Calculated properties

1. hydroxyl-terminated monoclinic HfO2(-111) with 2.3 terminal and 2.3 bridged OH per nm², band of the O-H stretch of hydrogen-bonded OH bonded to two Hf (one mode per cell) at the reacting site after the step O-H* + HfCp2Cl2 → O-Hf(C5H5)2Cl* + HCl, 1.3 nm² per periodic cell: r²SCAN+rVV10 (remark: such values missed their lab check in r2SCAN+rVV10; the product may have lower forms; rough for a hydrogen-bonded group) 0→1 transition wavenumber (Morse oscillator estimate) 3176 cm⁻¹
2. amorphous InGaZnO4 with 6.9 OH per nm², band of the O-H stretch of hydrogen-bonded OH bonded to Ga and In (one mode per cell) at the reacting site before the step O-H* + O-SiH2(NHtBu)* → (O)2SiH2* + tBuNH2 (earlier: SiH2(NHtBu)2 binds at O-H and loses NHtBu as tBuNH2), 1.2 nm² cell: r²SCAN+rVV10 (remark: such values missed their lab check in r2SCAN+rVV10; one small patch, and a learned potential made the glass; rough for a hydrogen-bonded group) 0→1 transition wavenumber (Morse oscillator estimate) 2923 cm⁻¹
3. hydroxylated (101) face of α-cristobalite SiO2 with 4.9 OH nm⁻² present as single silanols, band of the O-H stretch of weakly hydrogen-bonded OH bonded to Si (the lower in wavenumber of 2 such; 2 modes per cell) at the reacting site before the step O-H* + SiMe3(NMe2) → O-SiMe3* + HNMe2, 1.6 nm² per periodic cell: r²SCAN+rVV10 (remark: such values missed their lab check in r2SCAN+rVV10; rough for a hydrogen-bonded group) 0→1 transition wavenumber (Morse oscillator estimate) 3499 cm⁻¹
4. hydroxylated α-Al2O3(0001) (15.3 bridging OH/nm²), band of the O-H stretch of hydrogen-bonded OH bonded to two Al (the higher in wavenumber of 2 such; one mode per cell) at the reacting site before the step O-SiMe3* + AlMe3 → O-AlMe2* + SiMe4 (earlier: SiMe3(NMe2) binds at O-H and loses NMe2 as HNMe2), 1.4 nm² per periodic cell: r²SCAN+rVV10 (remark: such values missed their lab check in r2SCAN+rVV10; rough for a hydrogen-bonded group) 0→1 transition wavenumber (Morse oscillator estimate) 3665 cm⁻¹
5. (0001) face of beta-Si3N4 carrying 6.0 NH2 sites and 6.0 NH sites per nm², band of the N-H stretch of weakly hydrogen-bonded NH bonded to two Si (2 modes per cell) at the reacting site before the step Ru(dmbd)(CO)3 → Ru(dmbd)(CO)2* + CO (dmbd = 2,3-dimethylbutadiene), 1.5 nm² per periodic cell: r²SCAN+rVV10 (remark: such values missed their lab check in r2SCAN+rVV10; rough for a hydrogen-bonded group) 0→1 transition wavenumber (Morse oscillator estimate) 3222 cm⁻¹